Computed values

Ga DB (As_2O back-bonded) near Al₂O₃/GaAs(001) with Ga termination, 0.8 Å into the GaAs from interface 1, the upper cation-terminated (001) face of GaAs against Al2O3, total charge +1, reaction: Ga-H → bare Ga + H in a nearby bond; HSE06 (remark: one path at one site in one model; the bonds that change differ from those named; not checked against measurements); energy of the transition state relative to the neutral passivated site alone and a hole at the valence edge of GaAs 1.30 eV